Calculated properties

1. germanium nitride (101̄0) on top of lithium orthoniobate (110): r2SCAN+rVV10 work of separation (WoS) 1.28 J/m², shortest film–substrate distance 1.82 Å, interfacial dipole 2.01 eV
2. arsenic(0001) on top of calcium bromide (010): r2SCAN+rVV10 (remark: this method failed a lab check: work of separation) work of separation (WoS) 0.170 J/m²
3. gallium fluoride (101̄4) on top of Sr₃SiO(100): r2SCAN+rVV10 work of separation (WoS) 2.39 J/m², shortest film–substrate distance 2.25 Å, interfacial dipole 3.94 eV
4. barium orthostannate (001) on top of magnesium oxide (100): r2SCAN+rVV10 work of separation (WoS) 0.740 J/m², shortest film–substrate distance 2.16 Å, interfacial dipole -1.74 eV
5. tin(100) on top of Zr₅Si₃(101̄0): r2SCAN+rVV10 work of separation (WoS) 2.60 J/m², shortest film–substrate distance 2.92 Å, work function difference (Sn minus Zr₅Si₃) 0.526 eV
6. Fd-3m LaNi2(111) on Fm-3m YSb(100): r2SCAN+rVV10 work of separation (WoS) 1.21 J/m², shortest film–substrate distance 2.61 Å, work function difference (LaNi₂ minus YSb) -0.978 eV
7. calcium pyrovanadate (001) on top of tetragonal germanium dioxide (101): r2SCAN+rVV10 work of separation (WoS) 1.57 J/m², shortest film–substrate distance 1.80 Å, interfacial dipole 0.421 eV
8. CuBS₂(103) on top of barium aluminate (0001): r2SCAN+rVV10 work of separation (WoS) 0.925 J/m², shortest film–substrate distance 2.07 Å, interfacial dipole 0.688 eV
9. HfRu(110) on top of RbLuO₂(0001): r2SCAN+rVV10 (remark: this method failed a lab check: work of separation) work of separation (WoS) 0.417 J/m²
10. zinc fluoride (100) on top of indium(I) iodide (001), fit 3: r2SCAN+rVV10 work of separation (WoS) 0.457 J/m², shortest film–substrate distance 2.36 Å, interfacial dipole 1.11 eV
11. Ta₂Se(001) on top of pentamolybdenum trisilicide (100): r2SCAN+rVV10 work of separation (WoS) 1.63 J/m², shortest film–substrate distance 2.53 Å, work function difference (Ta₂Se minus Mo₅Si₃) -0.491 eV
12. P31c Ge3N4(10-10) on Pm-3m KMgF3(100): r2SCAN+rVV10 work of separation (WoS) 0.890 J/m², shortest film–substrate distance 1.83 Å, interfacial dipole 0.858 eV
13. titanium diselenide (0001) on top of hafnium dodecaboride (111): r2SCAN+rVV10 work of separation (WoS) 0.885 J/m², shortest film–substrate distance 2.04 Å, work function difference (TiSe₂ minus HfB₁₂) 0.0786 eV
14. CaTi₂O₄(001) on top of tungsten carbide (101̄0): r2SCAN+rVV10 work of separation (WoS) 2.62 J/m², shortest film–substrate distance 2.02 Å, work function difference (CaTi₂O₄ minus WC) -2.62 eV
15. ditellurium pentoxide (001) on top of La₂Pd₂O₅(100), fit 2: r2SCAN+rVV10 work of separation (WoS) 1.23 J/m², shortest film–substrate distance 1.97 Å
16. Ba₂ZrS₄(001) on top of monoclinic bismuth vanadate (010): r2SCAN+rVV10 work of separation (WoS) 0.992 J/m², shortest film–substrate distance 2.71 Å, interfacial dipole -1.72 eV
17. Ga₂AsP(100) [zincblende (110)] on top of orthorhombic strontium zirconate (010): r2SCAN+rVV10 work of separation (WoS) 1.00 J/m², shortest film–substrate distance 1.97 Å, interfacial dipole 2.13 eV
18. Pnma Co2Si(101) on R-3m GeSb2Te4(0001): r2SCAN+rVV10 (remark: this method failed a lab check: work of separation) work of separation (WoS) 1.81 J/m²
19. CaMg₂Bi₂(0001) on top of tetragonal barium titanate (100): r2SCAN+rVV10 work of separation (WoS) 1.39 J/m², shortest film–substrate distance 2.04 Å, interfacial dipole -0.332 eV
20. neodymium disulfide (010) on top of barium stannate (100), fit 2: r2SCAN+rVV10 work of separation (WoS) 1.16 J/m², shortest film–substrate distance 2.36 Å, interfacial dipole 0.424 eV
21. I4/mmm WSi2(101) on R-3c Al2O3(0001): r2SCAN+rVV10 (remark: this method failed a lab check: work of separation) work of separation (WoS) 1.36 J/m²
22. P63/mmc Li3As(0001) on C2/c BiVO4(010): r2SCAN+rVV10 work of separation (WoS) 0.935 J/m², shortest film–substrate distance 1.84 Å, interfacial dipole -2.12 eV
23. actinium bromide (101̄0) on top of MgB₉N(0001): r2SCAN+rVV10 work of separation (WoS) 0.482 J/m², shortest film–substrate distance 2.53 Å, interfacial dipole -0.0486 eV
24. tungsten disilicide (001) on top of palladium diarsenide (100): r2SCAN+rVV10 work of separation (WoS) 1.97 J/m², shortest film–substrate distance 2.30 Å, work function difference (WSi₂ minus PdAs₂) -0.549 eV
25. CaO₂H₂(0001) on top of germanium(111): r2SCAN+rVV10 work of separation (WoS) 0.271 J/m², shortest film–substrate distance 2.53 Å, interfacial dipole -0.816 eV
26. LiC(112) on top of barium fluoride (111): r2SCAN+rVV10 work of separation (WoS) 0.757 J/m², shortest film–substrate distance 1.86 Å, interfacial dipole 1.37 eV
27. hafnium oxide (010) [Pbca] on top of calcium cyanamide (011̄2): r2SCAN+rVV10 work of separation (WoS) 1.30 J/m², shortest film–substrate distance 2.17 Å, interfacial dipole 2.06 eV
28. gold(111) on top of potassium nitrate (112̄0): r2SCAN+rVV10 (remark: this method failed a lab check: work of separation) work of separation (WoS) 0.323 J/m²
29. arsenic(0001) on top of potassium fluoride (100): r2SCAN+rVV10 (remark: this method failed a lab check: work of separation) work of separation (WoS) 0.186 J/m²
30. δ-NbN(100) on top of BeO₂H₂(001): r2SCAN+rVV10 (remark: this method failed a lab check: work of separation) work of separation (WoS) 0.900 J/m²
31. indium(110) on top of magnesium bismuthate (110): r2SCAN+rVV10 (remark: this method failed a lab check: work of separation) work of separation (WoS) 4.06 J/m²
32. Pm-3m MgAu(110) on I-4 InPS4(100): r2SCAN+rVV10 (remark: this method failed a lab check: work of separation) work of separation (WoS) 0.905 J/m²